Simulation summary

* the aqueous cleavage of the Ge-Ge bond of Ge(GeH3)2(OH)-GeH3 (a cluster model of germanium) by acid hydrolysis with H3O⁺, 3 further explicit waters, etchant at 1 mol/L, direct path with no adduct: ωB97M-V/C-PCM//B3LYP-D4 (remark: this method missed its lab check; probably too high, as the hydronium must stay beside the bond; ωB97M-V's barriers for Ge and SiGe are far above those from measured etch rates) ΔG‡(25 °C, largest rise from reactants or any earlier minimum) 184.7 kJ/mol, log10 of the per-bond transition state theory rate in s⁻¹ at 25 °C in 1 M etchant -19.6
* Ru(0001)/a-SiO$_2$/Ru(0001) stack with 1.1 extra O atoms per nm², Si atom (bonded to 3 O at 1.63 to 1.68 Å and 1 N at 1.65 Å; bonded to the added N; 4.6 Å into the amorphous SiO2 from the electrode's outer plane) at N on O's site (4.4 Å into the amorphous SiO2 from the electrode's outer plane) in a stack: PBEsol ΔSCF on r2SCAN geometries (remark: atoms' shifts narrowly missed their lab check; one small model of the interface; the shift's zero is unsure by a few tenths of an eV; the frozen core made Si's shifts 12% too large in test molecules) ΔE$_B$(Si 2p) relative to the mean E$_B$ 3 to 5.5 Å from the metal in amorphous SiO$_2$ without the defect -2.57 eV, initial-state part of the Si 2p XPS chemical shift, measured from the mean line position 3–5.5 Å away from the metal in amorphous SiO$_2$ with the defect absent -1.63 eV, core-hole screening contribution to the Si 2p binding energy shift, referenced to the average over sites 3–5.5 Å from the metal in defect-free a-SiO$_2$ -0.94 eV
* silicon carbodiimide nitride (Si$_2$CN$_4$) in Aea2, #41, Y incorporated on the C sublattice: DFT (r2SCAN) QTAIM charge of the Y atom with the defect in the +3 charge state 2.07 e, QTAIM charge of the Y atom with the defect in the +2 charge state 2.08 e, QTAIM charge of the Y atom with the defect in the +1 charge state 2.03 e, QTAIM charge of the Y atom with the defect in the 0 charge state 2.00 e, QTAIM charge of the Y atom with the defect in the -1 charge state 2.04 e
* exchange reaction SnH$_2$(CH$_3$)$_2$(g) + AlH$_3$(g) → SnH$_3$(CH$_3$)(g) + AlH$_2$(CH$_3$)(g): CCSD(T)//ωB97X-D3(BJ) (remark: not checked against measurements; its basis overbinds saddles with such heavy atoms, so the barrier is probably too low) Δ‡H at 298 K (singlet PES, referenced to separated reactants) 34.7 kJ/mol
* iridium oxide (IrO$_2$) in P4$_2$/mnm, #136, one C atom captured by the O monovacancy, 3 Ir and 1 O around the carbon atom: DFT (r2SCAN) closest C-Ir contact 1.89 Å, closest C-O contact 2.43 Å, d(C–V_O) with the vacancy at the nearest ideal O site 0.00 Å
* bare bixbyite Sc$_2$O$_3$(111) surface, reaction Sc* + 3 Hhfac(g) → Sc vacancy holding 3 H + Sc(hfac)3(g) at a top Sc atom (originally bonded to 5 O), A = 1.67 nm² per surface cell: RPBE//r2SCAN+rVV10 (remark: r2SCAN+rVV10 missed its lab check on which materials etch; the last uptake includes an O atom's return to its site) ΔE$_{rxn}$ per atom removed (overall reaction) -1.45 eV
* amorphous In-Zn-O with In:Zn = 5:1, O atom (bonded to 4 In at 2.10 to 2.33 Å), quenched structure 6, no defects: DFT (r2SCAN) (remark: such values missed their lab check; a learned potential made the glass) ¹⁷O NMR quadrupolar coupling parameter C_Q 3.32 MHz, EFG asymmetry parameter η 0.26
* amorphous In-Zn-O with In:Zn = 2:1, O atom (neighbours In at 2.05 Å (which has 5 O), In at 2.13 Å (4 O), In at 2.19 Å (5 O); 3.24 Å from the defect) at an O vacancy (charge 0; the missing O was bonded to 3 In and 1 Zn; nearest metals In at 2.0 Å, In at 2.1 Å, In at 2.5 Å, Zn at 2.8 Å and In at 3.0 Å), 1 eV broadening, energies calibrated against the measured ZnO peak: r2SCAN with a full core hole (remark: not checked against measurements; a learned potential made the glass; it may ionize in a larger cell) cross section at the 1st of 2 maxima in the O K-edge NEXAFS spectrum 0.61 Mb, O K-edge XAS intensity at the top of peak 2 of 2 (as a cross section) 1.06 Mb
* amorphous SiO2 with 1.4 free OH per nm², one impact of a neutral 25 eV Ne atom, incident along the normal, on a line that passes 0.34 Å from O 0.6 Å below the top and 1.46 Å from Si 1.2 Å below the top, slab at 0 K, depths below the host's highest atom, negative above it: r2SCAN molecular dynamics (remark: the total energy wasn't well conserved; one trajectory, not a mean; a learned potential made the glass) ΔPE at 365.4 fs 8.15 eV
* amorphous In-Ga oxide (In:Ga = 1:2), O atom (bonded to 1 In and 3 Ga; to 1 In and 2 Ga without the defect; 3.87 Å from the defect) at an O vacancy (charge 0; the missing O was bonded to 1 In and 2 Ga; nearest metals In at 1.6 Å, Ga at 1.7 Å, Ga at 2.4 Å, Ga at 3.2 Å and Ga at 3.7 Å): LAK on r2SCAN geometries (remark: such values missed their lab check; a learned potential made the glass) ¹⁷O NMR quadrupolar coupling parameter C_Q 2.51 MHz
* ZB gallium arsenide, Si–Be complex (Si$_{Ga}$–Be$_{Ga}$), charge state 0: DFT (r2SCAN) average Bader charge of 2 Ga atoms 5.2 Å from the defect center 0.66 e, Bader effective charge of an individual Ga atom at a distance of 5.3 Å from the defect center 0.66 e, Bader effective charge of an individual Ga atom at a distance of 5.9 Å from the defect center 0.66 e, Bader effective charge of an individual Ga atom at a distance of 6.0 Å from the defect center 0.67 e
* Li-doped ZnTe (F-43m, 5.6×10²⁰ cm⁻³, 3.12% of Zn sites substituted), regular array of uncharged dopant atoms, r2SCAN+rVV10-optimized cell of the undoped host, spin-orbit effects omitted: LAK on r2SCAN geometries (remark: the same calculation in HSE06 missed its lab check) optical band gap widening 0.300 eV, hole optical mass 0.542 m_e, ω$_p$ (unscreened) 1.19 eV
* Nb_Si in the outermost plane of the mixed Si/Ti-terminated C54-TiSi$_2$(131) surface, cell edges a₀ < b₀ < c₀: rev-vdW-DF2 (remark: this method missed its lab check on pure metals) formation energy of substitutional Nb on the Si site (referenced to the elemental solids) 1.44 eV, impurity segregation energy, E(this site) − E(same site type 4.6 Å deep) -0.01 eV
* c-silicon, O–F complex (O$_{i}$–F$_{i}$), M$_{tot}$ = 0 μ_B at q = +1, M$_{tot}$ = 1 μ_B at q = 0: hybrid DFT (HSE06) (remark: one charge is never the lowest (negative U)) mass-weighted structural difference ΔQ = (Σ m$_i$ ΔR_i²)^½ between charge states +1 and 0 2.87 amu^½ Å, maximum atomic displacement between charge states +1 and 0 0.44 Å
* SiHCl$_2$ on Co/Si-terminated CoSi(100) with preadsorbed acac (2.6 nm⁻²), 1.56 nm² cell, acac: acetylacetonate: r2SCAN+rVV10//rev-vdW-DF2 (remark: the same calculation in rev-vdW-DF2 missed its lab check on clean surfaces; the slab's lower magnetic state isn't used) E$_{form}$ (ref. HCl(g), SiH$_4$(g), H$_2$(g)) -2.75 eV
* amorphous In-Ga oxide (In:Ga = 1:5), O atom (neighbours Ga at 1.85 Å (which has 4 O), Ga at 1.90 Å (4 O), Ga at 1.92 Å (5 O); 3.09 Å from the defect) at an O vacancy holding one H (charge -1; as H on metal; the missing O was bonded to 3 Ga; nearest metals Ga at 1.8 Å, Ga at 1.8 Å, Ga at 2.6 Å, Ga at 3.4 Å and Ga at 3.5 Å): LAK on r2SCAN geometries (remark: such values missed their lab check; a learned potential made the glass; metals trap two of the electrons, and in HSE06 such forms are almost never as stable as charge +1; includes a lasting rearrangement of the glass) ¹⁷O NMR quadrupolar coupling parameter C_Q -3.66 MHz, EFG asymmetry parameter η 0.80
* aminated monoclinic HfO2(001), with 3.8 bridging NH2 and 3.8 bridging OH per nm², then modified (added HCl: 5.7 per nm²), recoil ejection of NH4 from the surface, centre-of-mass kick of NH$_4$ away from the surface along its normal, not covalently bonded, N lying 0.54 Å below the highest atom, 1.06 nm² cell, 0 K: r2SCAN molecular dynamics (remark: not checked against measurements) outward E$_{kin}$ of NH$_3$(ClH) after escape (estimate for 1.216 eV recoil) 0.11 eV, outward E$_{kin}$ of NH$_3$(ClH) after escape (estimate for 1.677 eV recoil) 0.26 eV, outward E$_{kin}$ of NH$_3$(ClH) after escape (estimate for 2.312 eV recoil) 0.41 eV, outward E$_{kin}$ of NH$_3$(ClH) after escape (estimate for 2.864 eV recoil) 0.54 eV, outward E$_{kin}$ of NH$_3$(ClH) after escape (estimate for 3.188 eV recoil) 0.62 eV, outward E$_{kin}$ of NH$_4$ after escape (estimate for 6.728 eV recoil) 0.33 eV
* amorphous TiSi2O6, reaction Si-O + H2O → Si-OH + H-O of one molecule with one Si-O bond, at one 1.61 Å bond picked as typical, with the attacked Si bonded to 4 O, and the leaving O to 2 Si at an angle of 134° to the bond, with the molecule beside it, before it reacts: r2SCAN+rVV10 (remark: a learned potential made the glass; other bonds change too) Si(attacked)–O(leaving) distance 1.62 Å, Si(attacked)–O(molecule) distance 3.22 Å, separation between the incoming molecule's O and the transferred H 0.98 Å, separation between the departing oxygen and the hydrogen being transferred 2.71 Å
* clean β-Ga$_2$O$_3$(010) surface, O atom (in O2; bonded to O, and to Ga of the surface; accepting an H bond from O; one of 2 alike) of reacted H2O2 (split into O2 (on Ga) and 2 × H (on O)), surface concentration Γ = 0.73 nm⁻²: PBEsol ΔSCF on r2SCAN+rVV10 geometries (remark: its lab check passed, but had no case like this; the surface is metastable, as it has a lower form; other products may be lower; less sure, as electrons probably drifted into a level that the hole pulls down) O 1s binding energy (referenced to the vacuum level of the adsorbate-free surface, calibrated to one measured line) 537.74 eV, ΔE$_B$(O 1s) relative to the substrate line 1.32 eV
* amorphous mixed oxide of indium, gallium and zinc in the atomic proportions 3:2:1, O atom (bonded to 1 In and 2 Ga; 3.70 Å from the defect) at interstitial H (charge -1; as a hydroxyl; nearest metals Ga at 2.4 Å, In at 2.8 Å, Zn at 2.9 Å, Zn at 3.0 Å and Ga at 3.6 Å): DFT (r2SCAN) (remark: not checked against measurements; a learned potential made the glass; it may ionize in a larger cell; metals trap two of the electrons, and in HSE06 such forms are almost never as stable as charge +1; includes a lasting rearrangement of the glass; without the cell's charged background, about 0.2 eV higher per unit of positive charge; with the core hole its sign may differ) initial-state O 1s core-level binding energy shift relative to the O average in the defect-free film 0.21 eV, initial-state ΔBE(O 1s) vs. the same atom without the defect 0.26 eV
* hydroxylated bixbyite In$_2$O$_3$(111) surface with 3.4 bridging OH groups per nm², O atom (in C2H3O2; bonded to C, and to In of the surface) of reacted acetic acid (split into C2H3O2 (on In) and H (on O)), surface concentration Γ = 0.56 nm⁻²: r2SCAN ΔSCF on r2SCAN+rVV10 geometries (remark: not checked against measurements; other products may be lower) O 1s XPS chemical shift referenced to the O atom bonded to C in the free AcOH molecule -2.02 eV, initial-state component of the O 1s binding energy shift with respect to O bound to C in gaseous AcOH -0.14 eV, final-state contribution to the O 1s core-level shift relative to O bonded to C in gas-phase AcOH -1.88 eV
* Zn$_2$SiO$_4$ (amorphous), reaction Si-O + NH3 → Si-NH2 + H-O of one molecule with one Si-O bond, at one 1.65 Å bond picked for a low product, with the attacked Si bonded to 4 O, and the leaving O to 1 Si and 2 Zn at angles of 119° and 123° to the bond, at the transition state: r2SCAN+rVV10 (remark: a learned potential made the glass; other bonds change too) Si(attacked)–O(leaving) distance 2.31 Å, Si(attacked)–N(molecule) distance 1.80 Å, separation between the incoming molecule's N and the transferred H 1.02 Å, separation between the departing oxygen and the hydrogen being transferred 1.82 Å
* gas-phase dissociative electron attachment e⁻ + SnCl2(NMe2) → SnCl(NMe2) + Cl⁻: CCSD(T)//ωB97X-D3(BJ) (remark: not checked against measurements) thermochemical threshold at 0 K -1.46 eV
* wet-etch step in which aqueous HF$_2$⁻ breaks the Si-Sn bond of the SiGeSn cluster model SiH$_2$(OH)-SnH$_3$, 1 M etchant, 3 more waters treated explicitly, associative channel: ωB97M-V/SMD//B3LYP-D4 (remark: this method missed its lab check) reactant complex (RC) electronic energy relative to infinitely separated reactants -34.9 kJ/mol, ΔE$_{el}$ (separated reactants → INT1 adduct) -30.5 kJ/mol, ΔE$_{elec}$ of the Si–Sn bond-breaking transition state TS2 vs. separated reactants -33.7 kJ/mol, E$_{el}$(INT2, bond cleaved, new group on the center) − E$_{el}$(separated reactants) -67.2 kJ/mol, relative electronic energy of the third saddle point, Si-F bond forming and one H transfer, referenced to the infinitely separated reactants -52.2 kJ/mol, E$_{rel}$(Int3) vs. separated reactants, bond broken, new group on the centre -76.5 kJ/mol